First-principles data

crystal  symmetry  theory  remark  formation energy from the elements [eV atom⁻¹]
WRu2Ga  P4/mmm  MACE-MPA-0 (machine-learned potential)  -  -0.20
Sn₂SSeTe₂  P2  PBEsol  -  -0.18
Pt₂SnZrS₈  C2/m  PBEsol  -  -0.65
PtZr₂HfTe₈  P2/m  SCAN  doubtful: it includes the strain energy of another functional's geometry  -0.78
Ni4FeAl5  P4/mmm  r2SCAN  -  -0.59
LaBrClI  P-1  PBEsol  -  -2.16
Ge4SSe6Te  P3m1  HSE06+D3(BJ)  -  -0.17
Mo₃S₂Se₂Te₂  P3m1  HSE06+D3(BJ)  doubtful: it includes the strain energy of another functional's geometry  -0.63
Mo₂Sr₂NO₅  P4/mmm  r2SCAN+rVV10  -  -2.47
C15 Co₂Ta  -  PBEsol  -  -0.26
SnIn₄S₄  Pa3̄  PBEsol  -  -0.50
PdFeB₂  Imma  r2SCAN+rVV10  doubtful: it includes the strain energy of another functional's geometry  -0.01
SnAg₂SbS₄  P2/m  r2SCAN  -  -0.27
Zn₂TlKP₂  P3̄m1  r2SCAN  -  -0.37
AgRb₄H₅  R3̄m  SevenNet-0 (machine-learned potential)  -  -0.01
GaZn₅Mn₂  Pbam  PBEsol  -  -0.05
CaTaNbIr3  I4/mmm  HSE06  doubtful: it includes the strain energy of another functional's geometry  -0.51
NiCaO  P4₂/mmc  r2SCAN+rVV10  -  -1.61
TaRuCo2  I4/mmm  r2SCAN  -  -0.05
Ga₂Al₂In₃N₂As₅  Cm  PBEsol  -  -0.24
CuKPb₂S₂F₂  P4̄m2  HSE06  doubtful: it includes the strain energy of another functional's geometry  -1.03
C₄S₆  P2₁/c  HSE06+D3(BJ)  doubtful: it includes the strain energy of another functional's geometry  0.23
Zr₃TiSSe₇  P3m1  N12  doubtful: it includes the strain energy of another functional's geometry  -1.21
Li4CdP2  R-3m  r2SCAN  -  -0.64